Simulation summary

Calculations on a Hg dopant on an Al site in ScGaAlN3 (scandium gallium aluminum nitride) (#107) (doped at 1 in 5, biaxially strained by -2% in the (001) plane) with PBE (remark: doubtful: it includes the strain energy of another functional's geometry) yield a substitution energy of 6.80 eV. Calculations on an Al dopant on a Ge site in beta-Ge3N4 (#176) (sublattice concentration 1/12) with PET-OMat-S+D3(BJ) (machine-learned potential) yield a substitution energy of -1.46 eV. With MACE-MPA-0 (machine-learned potential), we obtain for a Na dopant on a Ca site in CaLa2S4 (calcium lanthanum sulfide) (#122) (sublattice concentration 1/4) a substitution energy of 1.86 eV. With PBE+D3, we obtain for a S dopant on a N site (4-fold site) in CdN2Si (#160) (sublattice concentration 1/14) (remark: doubtful: it includes the strain energy of another functional's geometry) a substitution energy of 1.10 eV. Calculations on an Y dopant on a Ba site in Ba2O6TeZn (#139) (sublattice concentration 1/6) with PBEsol yield a substitution energy of -0.68 eV. Calculations on a Sn dopant on an Y site (site 1 of 2) in Y3InN4 (yttrium indium nitride) (#166) (sublattice concentration 1/12) with r2SCAN yield a substitution energy of 5.25 eV. With PBE, we obtain for Sn substituting for Si in MnP-type NiSi (Pnma) (1 in 16) a substitution energy of 1.29 eV. Calculations on Li substituting for Ge in Si3GeC4 (P-43m) (1 in 4) with PET-OMat-S+D3(BJ) (machine-learned potential) yield a substitution energy of 4.21 eV. With PBEsol, we obtain for a Mo dopant on a Hf site in HfZrTiN3 (hafnium zirconium titanium nitride) (#156) (sublattice concentration 1/4) a substitution energy of 2.95 eV. Calculations on a Zn dopant on an Au site in Au2Cu intermetallic (#164) (sublattice concentration 1/18) with AM05 (remark: doubtful: it includes the strain energy of another functional's geometry) yield a substitution energy of -0.44 eV. With WC, we obtain for a Cu dopant on an Ag site in AgCdVO4 (silver cadmium vanadium oxide) (#62) (sublattice concentration 1/4) (remark: doubtful: it includes the strain energy of another functional's geometry) a substitution energy of -0.03 eV. Calculations on a W dopant on a Ti site in Zr3TiN4 (zirconium titanium nitride) (#221) (sublattice concentration 1/4) with MACE-MPA-0 (machine-learned potential) yield a substitution energy of 2.94 eV. Calculations on P substituting for S in wurtzite ZnS (P63mc) (1 in 18) with PET-MAD-S 1.6 (machine-learned potential) yield a substitution energy of 2.31 eV. Calculations on an In dopant on an Ag site in LiAg2 intermetallic (#164) (sublattice concentration 1/18) with vdW-DF-cx (remark: doubtful: it includes the strain energy of another functional's geometry) yield a substitution energy of -0.41 eV. With PET-OMat-S (machine-learned potential), we obtain for a Nb dopant on a Ta site in Hf3Se7TaTe (#156) (sublattice concentration 1/4) (remark: doubtful: it includes the strain energy of another functional's geometry) a substitution energy of -0.11 eV. Calculations on a Pb dopant on a Ta site (site 2 of 2) in Hf2Ta2NbC5 (hafnium tantalum niobium carbide) (#8) (sublattice concentration 1/6) with PET-OMAD-S (machine-learned potential) yield a substitution energy of 7.55 eV. Calculations on a Lu dopant on a Sr site in SrCu4As2 (strontium copper arsenide) (#166) (sublattice concentration 1/4) with PET-MAD-S 1.6 (machine-learned potential) yield a substitution energy of 0.31 eV. Calculations on a Zn dopant on a Ga site (site 3 of 5) in AlAs2Ga5P4 (#156) (sublattice concentration 1/15) with PBEsol+D3(BJ) (remark: doubtful: it includes the strain energy of another functional's geometry) yield a substitution energy of 0.79 eV. Calculations on an Al dopant on a Ge site (site 2 of 4) in Ge4Si (#12) (sublattice concentration 1/24) with PBE (remark: doubtful) yield a substitution energy of 0.23 eV. Calculations on an In dopant on a Ga site (4-fold site) in inverse spinel Ga2MgO4 (#74) (sublattice concentration 1/16) with r2SCAN yield a substitution energy of 1.04 eV. Calculations on a Ge dopant on a Ga site (site 2 of 4) in Ga4SSe2Te (#156) (sublattice concentration 1/16) with LDA (remark: doubtful: it includes the strain energy of another functional's geometry) yield a substitution energy of 1.59 eV. With r2SCAN, we obtain for a Hg dopant on an Al site (site 4 of 5) in WMoAl10 intermetallic (#149) (sublattice concentration 1/30) (remark: doubtful: it includes the strain energy of another functional's geometry) a substitution energy of 1.80 eV. Calculations on a Mg dopant on a Na site (site 2 of 2) in Na2Cd3S4 (sodium cadmium sulfide) (#215) (sublattice concentration 1/8) with PET-OMat-S (machine-learned potential) yield a substitution energy of -0.26 eV. With PBE+D4, we obtain for a Br dopant on a Se site (site 4 of 5) in Cd6SSe5 (#8) (sublattice concentration 1/15) (remark: doubtful: it includes the strain energy of another functional's geometry) a substitution energy of 0.37 eV.